DFT results

crystal & symmetry & case & theory & remark & result \\
\hline
Co & Fm-3m & Sb on Co's site & RPBE & this method missed its lab check & relaxation volume 8.5 Å³; slope of the defect formation energy versus biaxial strain in the (111) plane (tensile positive) -146 meV/%; ∂E_form/∂ε for [100] uniaxial loading with free lateral relaxation, tensile strain positive -27 meV/% \\
β-PbF2(111) slab & - & ligand transfer F* + AlCl(CH3)2 → Cl* + AlF(CH3)2, which hands Cl to a top Pb atom (originally bonded to 7 F), 1.35 nm² supercell & ωB97M-V//r2SCAN+rVV10 & not checked against measurements; may include a rearrangement of the surface & energy of the separated products relative to the separated reactants -0.66 eV \\
non-crystalline SnO2 & - & one Ne atom, at one cell's bottleneck, in a ring of 6 Sn and 6 O atoms, centred 1.53 Å from the nearest atom of the undisturbed glass, closest contact Ne to O 2.14 Å, at the transition state & r2SCAN+rVV10 & a learned potential made the glass; bonds of the glass change & ω_harm of the guest (highest mode, fixed host) 400 cm-1; guest harm. vib. freq. (2nd highest, glass fixed) 300 cm-1 \\
Rh_i in amorphous GeS2 & - & total charge +1, sample mean over the set of cells & DD-PBE0 on r2SCAN geometries & not checked against measurements; a learned potential made the glass; the guest binds to a flaw of the glass in some cells; the glass settles at the lowest site, which raises the barrier & ΔE‡ for 10 Å migration from the lowest-energy site 2.29 eV \\
the reaction SiBr3I* → SiBr3* + I* on Mo/Si-terminated tetragonal MoSi2(110) & - & - & rev-vdW-DF2 & this method missed its lab check; the barrier may be too low, as DFT didn't follow the whole path & E_a from the adsorbed reactant 0.32 eV; transition-state level on the energy profile, with the gas-phase reactant as zero -2.44 eV \\
the gas-phase insertion Nb(CH3)3Cl2 + SiCl2 → Nb(SiCl3)(CH3)3Cl & - & - & ωB97X-D3(BJ) & - & internuclear separation of the reacting Nb–Cl bond in the first reactant 2.32 Å; Mayer bond order in reactant 1 of the Nb–Cl bond involved in the reaction 1.15; Nb partial charge in the first reactant (Hirshfeld scheme) 0.79 e \\
the reaction SiH3SiH2* → SiH3* + SiH2* on Si-terminated Mo3Si(110) precovered with 14.8 Si per nm² & - & 1.35 nm² cell & rev-vdW-DF2 & not checked against measurements; the surface itself rearranges; an adsorbed state may be short-lived; the layer has a lower arrangement that the search missed & ΔE_rxn (species adsorbed separately) -0.52 eV \\
cubic BAs & F-43m & Cu on B's site, in its lowest form at each charge & HSE & not checked against measurements & ΔV_rel (q = -1, E_F = E_V) 11.5 Å³; ΔV_rel (q = -1, E_F = E_C) 12.5 Å³; lowest (most negative or least positive) strain derivative of the formation energy among defect orientations, (001) biaxial tension, charge state -1, Fermi level at the valence band maximum -239 meV/%; maximum dE_f/dε over defect orientations for biaxial tensile strain in the (001) plane, q = -1, E_F at the VBM -118 meV/%; minimum ∂E_form/∂ε over orientations, uniaxial tension along [110] with lateral relaxation, charge state -1, Fermi level at E_v -117 meV/%; strain coefficient of the formation energy (tension positive) for uniaxial loading along [110] with free lateral relaxation, most positive over orientations, charge -1, Fermi level at E_V -58 meV/% \\
4H-SiC & P63mc & Mo on Si's site, 4H polytype, quasi-cubic (k) Si site, charge +1, 1 unpaired electron, no free-carrier scattering, averaged over directions & PBEsol (partly with r2SCAN force constants) + T-matrix and Boltzmann transport & the same calculation in r2SCAN missed its lab check on dopants that give free carriers; the defect's scattering is probably a little low; leaves out scattering by the defect's spin or reorientation; rough, as its electronic state depends on the k-points; the force constants are rough; sensitive to a small gap between the defect's levels & defect concentration giving Δκ_L/κ_L,0 = −10% at 300 K 1.2e+18 cm⁻³; defect concentration giving Δκ_L/κ_L,0 = −50% at 300 K 3.4e+19 cm⁻³ \\
amorphous InGaZnO4 with 6.9 OH per nm² & - & N atom (in C2H7NSi; bonded to 2 C and Si; accepting an H bond from O) of the adsorbed product of the step O-H* + O-SiH(NMe2)2* → (O)2SiH(NMe2)* + HNMe2 (earlier: SiH(NMe2)3 binds at O-H and loses NMe2 as HNMe2), coverage 0.86 per nm² & r2SCAN+rVV10 & one small patch, and a learned potential made the glass; the surface is metastable, as it has a lower form; the product may have lower forms & minimum N–C bond length 1.45 Å; longest N-C bond distance 1.46 Å; internuclear distance of the nitrogen-silicon bond 1.75 Å; H···A hydrogen-bond length (accepted from O) 2.11 Å; Δz above the uppermost heavy atom of the adsorbate-free surface 0.0 Å \\
substitutional nitrogen (N_O) with additional hydrogen near the a-HfO2/a-InGa3Zn2O8 heterointerface & - & within non-crystalline InGa3Zn2O8, 0.6 Å from interface no. 1 & r²SCAN & one site in one model; the glass itself may hold the carrier; the passivant doesn't stay bonded at the defect; includes a wider rearrangement of the stack; the same calculation in HSE06 missed its lab check & defect level (+5/+4) above E_V of a-InGa3Zn2O8 1.43 eV; defect level (+5/0) above E_V of a-InGa3Zn2O8 1.43 eV; defect level (+4/0) above E_V of a-InGa3Zn2O8 1.43 eV \\
O2Si & P41212 & low cristobalite, [110] uniaxial tensile loading, transverse and shear stresses relaxed & GGA-PBEsol & past the first instability in r2SCAN & true tensile stress σ at ε = 47.5% 57.4 GPa; true tensile stress σ at ε = 50% 59.8 GPa; true tensile stress σ at ε = 52.5% 60.7 GPa; true tensile stress σ at ε = 55% 60.9 GPa; true tensile stress σ at ε = 57.5% 59.4 GPa \\
c-CH2CH2CH2CHCH/Rh(100) & - & - & r2SCAN+rVV10//rev-vdW-DF2 & the same calculation in rev-vdW-DF2 missed its lab check on binding energies & harmonic ΔG_ads at 200 °C, 10 Pa -0.70 eV; harmonic ΔG_ads at 300 °C, 10 Pa -0.43 eV; harmonic ΔG_ads at 400 °C, 10 Pa -0.16 eV \\
CoSi & P213 & one S atom captured by the Co monovacancy, S adjacent to 3 Co and 5 Si & r²SCAN & not checked against measurements; the small cell strains the interstitial, raising its energy & binding energy E_b between the vacancy and the S interstitial (zero-point vibrations omitted, positive if binding is favourable) 3.18 eV; ZPE-corrected binding energy of interstitial sulfur to the vacancy (positive for attraction) 3.21 eV \\
ordered PbZr0.5Ti0.5O3 & R3m & strontium atom occupying a titanium lattice site (Sr_Ti) & r²SCAN & this charge state isn't settled & d_min(Sr–O), q = +2 2.26 Å; Sr displacement from the ideal lattice site, charge state +2 0.09 Å; d_min(Sr–O), q = -2 2.27 Å; Sr displacement from the ideal lattice site, charge state -2 0.09 Å \\
a single Nb adatom at a B step (with a triangular microfacet) of Pd(111) & - & - & GGA-PBEsol & the adatom is metastable, as it's lower once it enters or rearranges the surface; the program warned about an electronic state & distance to the nearest Pd atom at the step's foot 2.42 Å; atoms-in-molecules (Bader) charge at the step foot 1.26 e; Hirshfeld spin moment, absolute value, at the step's foot 0.00 Bohr magnetons \\